crystal & space group & case & method & remark & electron effective mass [m₀] \\
\hline
C32H30O8S2 & P-1, triclinic & - & DFT-LDA & doubtful: the k-points may have missed a band edge, or a crossing of bands & 4.10 \\
AcKCl4 & Imma, orthorhombic & - & GGA-PBEsol & - & 0.86 \\
Al3As2Sb & P31m, trigonal & - & GGA-PBEsol & - & 0.12 \\
TlCuCdS2 & P2/c & - & GGA-PBEsol & doubtful & 0.39 \\
Hg2Mg2S3Se & R3m, rhombohedral & - & GGA-PBEsol & doubtful: the gap is so narrow that the bands may be inverted & 0.06 \\
S8O (octasulfur monoxide) & Pca21, orthorhombic & - & rev-vdW-DF2 & - & 2.09 \\
ordered MoSe0.25Te1.75 & P3m1, trigonal & (0001) biaxial strain, ε = -3.6% & DFT-LDA & doubtful: the gap is so narrow that the bands may be inverted & 0.38 \\
AuKS2 & Cmcm, orthorhombic & - & r²SCAN & - & 0.56 \\
InScS2 & P63/mmc, hexagonal & +1% biaxial (10-10) strain at constant perpendicular cell length & HSE & doubtful & 0.42 \\
Sn2H2Cl4 & P21/c & - & rev-vdW-DF2 & doubtful & 1.49 \\
Bi2Ba4Se & I4/mmm, tetragonal & - & mBEEF & - & 0.13 \\
stibnite Sb2S3 & Pnma & - & rev-vdW-DF2 & - & 0.44 \\
C6H8Cl2N2Pd & P2/c & +1% biaxial strain in the (010) plane & BEEF-vdW & - & 1.80 \\
C16H4Cl4N4 & P-1, triclinic & +1% biaxial (001) strain at constant perpendicular cell length & rVV10 & doubtful & 3.58 \\
Cs2GeClBr3 & Immm, orthorhombic & -3% biaxial (001) strain at constant perpendicular cell length & SCAN & - & 0.16 \\
C5H10CdN4O4S2 & P212121 & at 4 GPa & rVV10 & - & 3.30 \\
BeRb4AsP & Cm, monoclinic & - & MS1 & - & 0.32 \\
ordered Mg0.25Cd0.75Te & I-42m, tetragonal & +1.5% biaxial (110) strain at constant perpendicular cell length & GGA-PBEsol & - & 0.09 \\
tetragonal barium molybdate & - & +3% uniaxial strain parallel to [100] & GGA-PBEsol & doubtful & 2.32 \\
ordered In0.8Ga0.2P & I-4, tetragonal & - & GGA-PBEsol & - & 0.06 \\
Ca2SrBaSe8 & P422, tetragonal & - & PBEsol+D3 & - & 0.38 \\
Cs3MoO3H3 & R3 & on the lattice of Cs3MoO3F3 & GGA-PBEsol & - & 1.07 \\
C4H8N10O8 & P-1, triclinic & +1.6% biaxial (010) strain at constant perpendicular cell length & rVV10 & doubtful & 4.88 \\
InGa3AsSb3 & Amm2 & - & r2SCAN+D3(BJ) & doubtful: the gap is so narrow that the bands may be inverted & 0.02 \\
TaSrAsO6 & P312, trigonal & - & r²SCAN & - & 0.63 \\
CdZn7S5Se3 & P3m1 & - & GGA-PBEsol & - & 0.14 \\
MgPbIn2Cl6 & R-3, rhombohedral & - & GGA-PBEsol & - & 0.65 \\
LiYBaSSe2 & Cmcm, orthorhombic & - & GGA-PBEsol & - & 0.43 \\
ZnPb3S4 & Pmm2, orthorhombic & - & r²SCAN & - & 0.25 \\
Au2KP & I-42d, tetragonal & (001) biaxial strain, ε = -0.75% & MGGAC & doubtful & 0.19 \\
MgSnO3 & P4mm & - & r2SCAN+rVV10 & - & 0.25 \\
TaAuLi2Se2S2 & Fmm2, orthorhombic & lattice parameters set to Li2AgTaSe2S2 values & DFT-LDA & - & 0.35 \\